{"compound": "ζ-Mn₂N", "method": "r2SCAN", "chroma √(a*² + b*²)": 1, "CIE L*": 72, "redness (a*)": 0.00, "yellowness (b*)": 0.0, "minimum plasma energy over polarizations [eV]": 1.14, "middle principal plasma frequency normalised by the highest": 0.88}
{"compound": "Na₅Cd₁₂In₁₂", "space_group": "I-43m", "method": "r2SCAN", "chroma √(a*² + b*²)": 2, "CIE L*": 90, "yellowness (b*)": -2, "minimum plasma energy over polarizations [eV]": 3.25, "solar-weighted absorptance of a planar surface [%]": 23, "visible light transmission (VLT) at 10 nm film thickness [%]": 14}
{"compound": "NaAl₄W₃Re₄O₂₇", "space_group": "Pmc2₁", "system": "wavelength: 633, thickness: 10", "method": "r2SCAN", "chroma √(a*² + b*²)": 42, "solar-weighted absorptance of a planar surface [%]": 48, "visible light transmission (VLT) at 10 nm film thickness [%]": 96, "hyperbolic window width ΔE [eV]": 0.88, "ΔR between polarizations at 633 nm [points]": 62, "volume-normalized absorption cross-section of a small spherical particle in water, averaged over λ = 400–700 nm [μm² per μm³]": 10.9}
{"compound": "Ti₂Nb₃W₅Si₈N₂₂", "space_group": "P-6m2", "method": "r2SCAN", "chroma √(a*² + b*²)": 2, "redness (a*)": 2, "yellowness (b*)": -1, "solar-weighted absorptance of a planar surface [%]": 69, "555 nm reflectivity [%]": 26, "ΔR between polarizations at 555 nm [points]": 9}